Within a mean-field microkinetic model on RPBE//rev-vdW-DF2 (worse than guessing on published processes), thermal ALD of Pt on Pt(111) using sequential pulses of Pt(acac)2, O2 and NH3 (doses: 10 Pa for 2 s then 100 Pa for 10 s then 100 Pa for 10 s, with 5 s purges, acac: acetylacetonate) (remark: this model missed its lab check; the model has no sink for the precursor's carbon, so any that stays limits growth; etching; that may be false, as this functional puts deposition too far uphill) is found to have a net growth per cycle (GPC) of Pt at 300 °C of -0.22 atoms/nm².